DFT results

According to DFT-r2SCAN, FrLiCuPo2 in I-4m2 has an E_f of -0.60 eV/atom. According to DFT (LDA), Ti4AlC2S in P-6m2 has a DOS near EF (about ±0.2 eV) of 0.290 states/eV per atom. According to PET-OMat-S (machine-learned potential), TiNbSnC in P-6m2 has a softest optical mode frequency at q = 0 (negative if unstable) of 75.54 cm⁻¹. At the DFT-PBEsol level, Pb4Sn2S3Se3 in C2/m shows an E_f of -0.51 eV/atom. According to DFT-r2SCAN, LuAl in Pm-3m has a cell length a of 3.492 Å, a theoretical density of 7.873 g/cm³, an average distance from each atom to its closest neighbor of 3.024 Å and an avg. distance from Lu to its 8 NNs of 3.024 Å. At the optB88-vdW level, CuZnAs in Cmcm shows a DOS near EF (about ±0.2 eV) of 0.334 states/eV per atom. According to DFT-PBEsol, LaZr2Ir2 in I4/mmm (on the lattice of LaTa2Ir2) has a phonon-limited in-plane resistivity ρab at 300 K of 25.36 μΩ-cm, a ρph(300 K) along c of 43.33 μΩ-cm, a λep of 0.416 and a mean free path of electrons at 300 K of 5.491 nm. At the DFT-PBEsol level, In4Ga2P3As3 in Pmm2 shows an E_f of -0.23 eV/atom. At the DFT-HSE06 level, SrCaTe2 in R-3m shows a theoretical VBM–CBM gap of 2.39 eV. According to DFT-PBEsol, MoPtSe4 in P-6m2 (remark: doubtful: it includes the strain energy of another functional's geometry) has an E_f of -0.27 eV/atom. According to DFT-r2SCAN, EuPtAgGe2 in I-4m2 (remark: not the ground state) has a DOS near EF (about ±0.2 eV) of 0.959 states/eV per atom, a degree of spin polarisation around EF of 52.42 %, a modulus of rigidity (Hill average) of 36.57 GPa, a polycrystalline Young's modulus (Hill) of 97.10 GPa, an elastic constant C11 of 149.2 GPa and an elastic constant C12 of 44.85 GPa. At the DFT-r2SCAN level, Au2SnS2Se in Cmc2_1 shows a softest optical mode frequency at q = 0 (negative if unstable) of 29.86 cm⁻¹.